Calculated properties

4H-SiC (P63mc) with Sb on 0.781% of the Si sites (3.8×10²⁰ cm⁻³), periodic array of neutral dopants, site beside 4 C (hexagonal), at the undoped r2SCAN lattice, a competing form, moved to the site beside 4 C (quasi-cubic), site symmetry 3m by r²SCAN (remark: not checked against measurements) => energy with respect to the energetically favoured geometry of site symmetry 3m 0.02 eV, average distance from Sb to its nearest neighbors 2.059 Å, shortest bond length around Sb 2.058 Å, largest distance from Sb to a nearest neighbor 2.063 Å, off-site displacement of the antimony atom 0.01 Å
4H-SiC (P63mc) with N on 6.25% of the C sites (3.0×10²¹ cm⁻³), periodic array of neutral dopants, site beside 4 Si (quasi-cubic), at the undoped r2SCAN lattice, a competing form, moved to the site beside 4 Si (hexagonal), site symmetry 3m by r²SCAN (remark: not checked against measurements) => energy with respect to the energetically favoured geometry of site symmetry 3m 0.05 eV, average distance from N to its nearest neighbors 1.922 Å, shortest bond length around N 1.908 Å, largest distance from N to a nearest neighbor 1.927 Å, off-site displacement of the nitrogen atom 0.00 Å
heavily As-doped 4H-SiC (P6_3mc) with 2.78% substitution on the C sublattice (1.3×10²¹ cm⁻³), periodic array of neutral dopants, site beside 4 Si (hexagonal), at the undoped r2SCAN lattice, a competing form, moved to the site beside 4 Si (quasi-cubic), site symmetry 3m by r²SCAN (remark: not checked against measurements) => energy with respect to the energetically favoured geometry of site symmetry 3m 0.03 eV, average distance from As to its nearest neighbors 2.189 Å, shortest bond length around As 2.186 Å, largest distance from As to a nearest neighbor 2.197 Å, off-site displacement of the arsenic atom 0.03 Å
4H-SiC (P63mc) with As on 6.25% of the C sites (3.0×10²¹ cm⁻³), periodic array of neutral dopants, site beside 4 Si (hexagonal), at the undoped r2SCAN lattice, a competing form, moved to the site beside 4 Si (quasi-cubic), site symmetry 3m by r²SCAN (remark: not checked against measurements) => energy with respect to the energetically favoured geometry of site symmetry 3m 0.10 eV, average distance from As to its nearest neighbors 2.191 Å, shortest bond length around As 2.190 Å, largest distance from As to a nearest neighbor 2.193 Å, off-site displacement of the arsenic atom 0.02 Å